First-principles data

SrGa5 (space group P6/mmm) was studied in r²SCAN, where its theoretical density equals 5.76 g/cm3, its E$_{compound}$ − E$_{competing}$ phases equals 139 meV/atom, its cohesive energy equals 2.93 eV/atom and its electronic density of states at the Fermi level N(E$_F$) equals 0.46 per eV per atom.
Y$_2$CF$_2$ (space group P$\bar{3}$m1, #164) was studied in r²SCAN, where its formation energy per atom equals -2.70 eV/atom.
Within r²SCAN, Y$_2$TiO$_5$ (space group Pnma, #62) is found to have a static relative permittivity of 28.4.
ordered Cd$_{0.2}$Zn$_{0.8}$Te$_{0.8}$S$_{0.2}$ (space group I$\bar{4}$, #82) was studied in r2SCAN+rVV10, where its formation energy per atom equals -0.58 eV/atom.
Within r²SCAN, CaDyScSe$_4$ (space group Pnma, #62) is found to have a volume of 25.4 Å³ per atom.
Within r²SCAN, Ba$_6$ThO$_8$ (space group Fm$\bar{3}$m, #225) is found to have a κ$_L$ along the highest-κ direction at 300 K (r2SCAN, BTE) of 1.61 W/mK.
Within r2SCAN+U, CrMoO$_4$ (space group C2/m, #12) is found to have a mean free path at which the normalized cumulative κ$_{ph}$ reaches 0.5 at 300 K in r²SCAN+U BTE calculations of 70.5 nm and a four-phonon contribution to the total scattering rate of heat-carrying phonons at 300 K (BTE, r2SCAN+U) of 5.7 %.
ordered GeTe$_{0.5}$S$_{0.5}$ (space group P2$_1$/m, #11) was studied in HSE06 with spin-orbit coupling, where its computed energy gap equals 0.83 eV.
LaIrPdGe$_2$ (space group P4/nmm, #129) was studied in r²SCAN, where its superconducting gap variation over the Fermi surface (r2SCAN) equals 37 %, its r2SCAN superconducting coherence length in the clean limit equals 157 nm, its λ$_L$ (clean limit, r2SCAN) equals 59 nm, its twice the first moment of the Eliashberg function α²F(ω) in r2SCAN equals 115 meV² and its ω$_{log}$ (r2SCAN) equals 9.5 meV.
Within Boltzmann equation in PBEsol, defect chalcopyrite CdAl2Se4 (space group I-4) (temperature: 300, grain: 20) is found to have an average lattice thermal conductivity at 300 K from the Boltzmann transport equation (PBEsol) of 4.33 W/mK, a smallest eigenvalue of κ$_{lat}$ (PBEsol, phonon BTE, T = 300 K) of 4.28 W/mK, a max/min anisotropy ratio of κ$_{lat}$ at 300 K from Boltzmann transport calculations using the PBEsol functional of 1.03, a PBEsol-BTE average phonon linewidth normalized by frequency at 300 K of 1.10 %, a fraction of lattice thermal conductivity due to wave-like tunneling at 300 K from the Boltzmann transport equation with PBEsol of 1.00 % and a mean phonon thermal conductivity κ$_{ph}$ at 300 K and 20 nm grain size from the Boltzmann transport equation with PBEsol force constants of 1.23 W/mK.
Within Meep, on r2SCAN with the gap of HSE06, CaGeO$_3$ perovskite (space group Pnma, #62) is found to have a wire-grid polarizer extinction ratio at 193 nm of 8.3 dB and an optical transmission through the wire-grid polarizer (WGP) at 193 nm of 60 %.
Within r²SCAN, a (211) slab of HfW (space group Pm$\bar{3}$m, #221) is found to have a specific surface energy of 2.44 J/m2.